Calculated properties

the gas-phase dissociative ionization e⁻ + SiH2ClBr → SiH2Br⁺ + Cl + 2 e⁻ by ωB97M-V//ωB97X-D3(BJ) (remark: not checked against measurements) → thermochemical threshold at 0 K 12.41 eV
4H-SiC (P63mc) with Sb on 2.08% of the Si sites (1.0×10²¹ cm⁻³), periodic array of neutral dopants, site beside 4 C (hexagonal), at the undoped r2SCAN lattice, site symmetry 3m, no spin-orbit coupling by TASK on r2SCAN geometries (remark: not checked against measurements; another form is close in energy, and other methods may prefer it) → free-electron-to-donor ratio n/ND 1
ZrSiO4 (space group I41/amd), La on Zr's site, in its lowest form at each charge by HSE06 (remark: the supercell may bias an open shell's anisotropy; not checked against measurements) → (0/-1) charge transition level above the VBM at -1.5% hydrostatic volume change 0.459 eV, (0/-1) charge transition level above the VBM at +1.5% hydrostatic volume change 0.481 eV, ε(0/-1) − E_VBM at -2% biaxial (001) strain 0.538 eV, ε(0/-1) − E_VBM at +2% biaxial (001) strain 0.401 eV, (0/-1) charge transition level above the VBM at -1% strain under uniaxial stress along [100], most favorable defect orientation 0.500 eV, (0/-1) charge transition level above the VBM at +1% strain under uniaxial stress along [100], most favorable defect orientation 0.469 eV
β-Si3N4(0001) with NH2 and NH coverages of 6.0 and 6.0 nm⁻², band of the scissor of NH2 bonded to Hf and Si (one mode per cell) at the reacting site after the step N-H* + Hf(NMe2)4 → N-Hf(NMe2)3* + HNMe2, 1.5 nm² per periodic cell by rev-vdW-DF2 (remark: not checked against measurements; the product may have lower forms) → IR intensity per cell with the field normal to the surface 3.9 km/mol
a-Ga-Zn-O (cation ratio Ga:Zn = 2:1), Zn atom (neighbours O at 1.91, 1.95, 2.05 and 2.07 Å; nearest metal Ga at 3.08 Å; 4.02 Å from the defect) at interstitial H (charge 0; as H on metal; nearest metals Zn at 1.7 Å, Zn at 2.8 Å, Ga at 3.2 Å, Ga at 3.3 Å and Ga at 3.4 Å) by r²SCAN (remark: a learned potential made the glass; the isotropic part lacks core polarization; this form is never the stable one in HSE06) → ⁶⁷Zn isotropic hf coupling 0.9 MHz, smallest-magnitude ⁶⁷Zn A-tensor principal component -0.1 MHz, ⁶⁷Zn hyperfine coupling Ayy (intermediate-magnitude principal value) -0.9 MHz, principal value of A(⁶⁷Zn) with the largest magnitude 3.8 MHz
Mo_6 cluster adsorbed on Ti(0001), most stable structure located, not reacted with the substrate by GGA-PBEsol (remark: the same calculation in r2SCAN+rVV10 missed its lab check; includes a change of the slab's own moment; rests on an intact structure that is metastable against reacting with the surface; the program warned about an electronic state; the slab's magnetism may be an artefact) → energy per atom to break the cluster up completely into isolated adatoms on the surface 0.68 eV, binding energy of one atom to the rest of the adsorbed cluster, relative to an isolated adatom (positive if bound) 0.97 eV
amorphous In-Ga-Zn-O (In:Ga:Zn = 2:1:2), In atom (bonded to 7 O; 3.54 Å from the defect) at interstitial H (charge -1; as H on metal; nearest metals Ga at 1.7 Å, In at 1.9 Å, In at 3.0 Å, Ga at 3.0 Å and In at 3.2 Å) by r²SCAN (remark: such values missed their lab check, which had only other elements; a learned potential made the glass; usually not the lowest form at this charge) → ¹¹⁵In nuclear quadrupole coupling constant (C_Q) -140 MHz, EFG asymmetry parameter η 0.81
tungstenite (WS2) (space group No. 194), B in an interstitial position by r2SCAN+rVV10 (remark: this charge state isn't settled) → shortest B–S separation, defect charge -2 1.72 Å
GaN, substitutional Ni impurity at the Ga site, charge state 0, 3 unpaired spins, defect concentration 1e20 cm⁻³ by PBEsol (partly with r2SCAN force constants) + T-matrix and Boltzmann transport (remark: the same calculation in r2SCAN missed its lab check; leaves out scattering by the defect's spin or reorientation) → average phonon-defect scattering rate at 1 THz 0.0080 ns⁻¹, average phonon-defect scattering rate at 1.5 THz 0.044 ns⁻¹, average phonon-defect scattering rate at 2 THz 0.15 ns⁻¹, average phonon-defect scattering rate at 3 THz 0.94 ns⁻¹, average phonon-defect scattering rate at 4 THz 4.9 ns⁻¹, average phonon-defect scattering rate at 6 THz 14 ns⁻¹
oxidation by the HO2⁻ anion in water of the Ge-Si bond in a Ge(OSiH3)2(SiH3)-SiH3 cluster representing SiGe with a native oxide layer, 3 additional explicit water molecules, 1 M etchant, stepwise oxidation by ωB97M-V/C-PCM//B3LYP-D4 (remark: this method missed its lab check; no saddle was found, so a constrained structure stands in for it) → free energy of the second transition state (Ge–Si bond breaking) relative to the isolated reactants at 25 °C -18.4 kJ mol⁻¹
MgO, substitutional C impurity at the O site, q = -2, defect density 1×10²⁰ cm⁻³, without phonon-carrier scattering by HSE06 (partly with r2SCAN force constants) + T-matrix and Boltzmann transport (remark: the same calculation in r2SCAN missed its lab check on dopants that give free carriers; the defect's scattering is probably a little low) → lattice thermal conductivity at room temperature with defect scattering from force-constant changes only 46.3 W/m·K
zinc-blende InP (space group F-43m), Cu on In's site, in its lowest form at each charge by DD-r2SCAN → Ω_rel at q = 0 -17.4 Å3, slope of the defect formation energy versus biaxial strain in the (001) plane (tensile positive) for charge state 0 70 meV/%, dE_f/dε for uniaxial stress ∥ [110] (ε > 0 in tension, q = 0, min. over orientations) 15 meV/%, strain derivative of the defect formation energy for uniaxial stress along [110] (tensile strain positive), charge state 0, maximum over defect orientations 54 meV/%
Ru(0001)-(2×2)-O surface (0.25 ML, hcp sites), reaction ZnEt2 → ZnEt* + Et* (dissociative adsorption), in-plane supercell area 1.01 nm² by rev-vdW-DF2//r2SCAN+rVV10 (remark: not checked against measurements; crowded by its periodic images) → E_ads of the unreacted molecule (negative = bound) -1.12 eV
slab model of the orthorhombic Pca21 HfO2 (111) surface (free-standing, 5 cation layers), polar along c, each face carrying 5 H2O per 45 Å² surface cell by r2SCAN+rVV10 (remark: not checked against measurements) → mean bond distance to the cations for 2-coordinate OH on the negatively polarised face 2.14 Å, mean net charge from Bader analysis of OH with 2 cation neighbours on the polarisation's negative face -0.68 e, mean Bader charge of H2O bound to no cations (at the polarization's negative face) 0.01 e, mean metal–H2O distance for H2O bonded to 1 metal atom at the negative polar face 2.22 Å, mean atoms-in-molecules (AIM) charge of H2O linked to 1 cation on the negatively poled face 0.01 e
SiC adsorbed on Si-terminated CoSi2(111) by r2SCAN+rVV10//rev-vdW-DF2 (remark: the same calculation in rev-vdW-DF2 missed its lab check) → ΔE_form with CH4, SiH4 and H2 gases as the energy reference 2.14 eV
bare Mo(110), reaction aniline → C6H6N* + H* (by C-H scission), 1.12 nm² cell, gas at 10 Pa by transition-state theory on optB88-vdW//r2SCAN+rVV10 (remark: r2SCAN+rVV10 missed its lab check on sticking probabilities; assumes that the H is carried off; with estimated vibrations) → lg(r_net / s⁻¹) per site, competing pathways excluded, T = 150 °C 4.0, lg(r_net / s⁻¹) per site, competing pathways excluded, T = 250 °C 4.4, lg(r_net / s⁻¹) per site, competing pathways excluded, T = 350 °C 4.3, lg(r_net / s⁻¹) per site, competing pathways excluded, T = 450 °C 4.3
HfO2/SiO2 bilayer on (001)-oriented Si0.75Ge0.25 epitaxially strained to the Si lattice, Si atom (bonded to 2 Si at 2.39 to 2.45 Å and 1 Ge at 2.46 Å; 0.0 Å from the defect's centre; 0.1 Å into the Si0.75Ge0.25 from the Si0.75Ge0.25/SiO2 interface at the channel's upper face) at a Si dangling bond (backed by two Si and one Ge) (charge -1; 0.1 Å into the Si0.75Ge0.25 from the Si0.75Ge0.25/SiO2 interface at the channel's upper face) in a stack by PBEsol ΔSCF on HSE06 geometries (remark: atoms' shifts narrowly missed their lab check; one small model of the interface; the alloy is an ordered stand-in; the frozen core made Si's shifts 12% too large in test molecules) → Si 2p CLS vs. the mean BE in the defect-free Si0.75Ge0.25 interior -0.99 eV, Si 2p initial-state shift with respect to the average binding energy in the interior of the Si0.75Ge0.25 without the defect -0.97 eV, final-state contribution to the Si 2p binding-energy shift relative to the mean line inside defect-free Si0.75Ge0.25 -0.02 eV
amorphous In-Ga-Zn-O (In:Ga:Zn = 3:1:2), O atom (neighbours Ga at 1.90 Å (which has 4 O), Zn at 1.98 Å (4 O), In at 2.13 Å (5 O); 1.72 Å from the defect) at an O vacancy (charge +2; the missing O was bonded to 3 In and 1 Ga; nearest metals Ga at 2.2 Å, In at 2.3 Å, In at 2.4 Å, In at 2.5 Å and Zn at 3.2 Å) by HSE06 on r2SCAN geometries (remark: such values missed their lab check; a learned potential made the glass) → electric quadrupole coupling constant C_Q of the O-17 nucleus 2.44 MHz, EFG asymmetry parameter η 0.51
hexagonal La2O3 (space group No. 164), H in an interstitial position neighboring a native O interstitial, net charge 0, electron spin 1/2, roughly Cs local symmetry by PBEsol on HSE06 geometries (remark: this charge is never the stable one) → total spin population on the H atoms 0.02 electrons, total spin population on the La atoms 0.04 electrons, total spin population on the O atoms 0.95 electrons
Si0.5Ge0.5(100)-p(2×2) (clean, asymmetric-dimer model), Cl atom (in Cl2HSi; bonded to Si; one of 2 alike) of reacted SiHCl3 (split into Cl2HSi (on Ge) and Cl (on Si)), coverage = 0.82/nm2 by r2SCAN ΔSCF on r2SCAN+rVV10 geometries (remark: its lab check passed, but had no case like this; one random arrangement of the alloy; other products may be lower) → Cl 2p3/2 core-electron binding energy (CEBE) from the adsorbate-free substrate's vacuum level on a scale anchored to one measured line 204.73 eV
3C-SiC, substitutional Mn impurity at the C site, defect charge +2, 2S = 3, off-center Mn (vacancy-interstitial-like geometry), n_def = 1×10²⁰ cm⁻³, phonon-carrier scattering not included by PBEsol (partly with r2SCAN force constants) + T-matrix and Boltzmann transport (remark: the same calculation in r2SCAN missed its lab check on dopants that give free carriers; the defect's scattering is probably a little low; leaves out scattering by the defect's spin or reorientation; may not be converged in the phonon mesh; from a small supercell, whose images affect the defect strongly) → lattice thermal conductivity κL at 200 K 210 W/m·K, lattice thermal conductivity κL at 400 K 125 W/m·K, lattice thermal conductivity κL at 600 K 93.4 W/m·K
parallel-stacked bilayer WSe2 in AbA AbA registry, +1% equibiaxial strain, bottom-up stacking notation, uppercase anions by optB86b-vdW (remark: not checked against measurements; sensitive to the choice of valence shells) → energy relative to AbA BcB stacking 74.15 meV per unit cell, vertical distance between the nearest atomic planes of adjacent layers 3.801 Å
SiO2(101) surface (α-cristobalite) bearing 4.9 OH/nm² as single silanols, reaction O-WCl4* + SiH4 → O-WHCl3* + SiH3Cl (ligand swap with a co-reactant; following O-H* + WCl5 → O-WCl4* + HCl; the grafted W is bonded to one O and one OH of the surface), in-plane supercell area 1.63 nm² by HSE06-D3(BJ)//r2SCAN+rVV10 (remark: not checked against measurements) → E_ads of the unreacted molecule (negative = bound) -0.37 eV, net reaction energy including product desorption, from separated reactants to separated products 0.08 eV, ΔE_rxn from the separated reactants to the separated products, at the most favourable site found 0.15 eV, energy change from separated reactants to products still adsorbed on the surface -0.33 eV, energy needed to release the adsorbed product into the gas phase 0.41 eV
In2PdLi (space group No. 225), r2SCAN lattice parameters and atomic positions by r2SCAN + Boltzmann transport with a constant relaxation time (remark: this method missed its lab check on Hall coefficients for a constant mean free path) → low-field Hall coefficient R0 at T = 295 K 1.70 ×10⁻¹⁰ m³/C